First-principles data

Formula  Symmetry  System  Method  Remark  Result
Sb2S3  P-1  (001) surface, ending in S over S and Sb  r2SCAN+rVV10  -  perpendicular relaxation of the outermost sulfur atoms away from the slab's central plane 0.00 Å
YScS3 (121) surface  Pnma  outermost layer S, subsurface 2 S, from the bulk band edges  HSE06  -  IP 6.52 eV
Sr2Ge3O8  C2/m  vanadium-for-Ge substitution, lattice site 4h, frac. coords 0 0.26 0.5, in the growth limit where the defect forms most readily  r2SCAN with HSE06 band edges  -  defect formation energy at mid-gap 0.19 eV
CrB-type VB  Cmcm  dilute Mo solute  r2SCAN  it replaces V; with a chemical potential of -1.21 eV for the replaced atom  dissolution energy from the elemental solute -0.49 eV